crystal	symmetry	theory	result
BeHF	Pmna	r2SCAN+rVV10	density 1.41 g/cm³; energy above competing phases 86 meV/atom; cohesive energy 4.08 eV/atom
Yb3AsN	Pm-3m	r²SCAN	volume 20.4 Å³/atom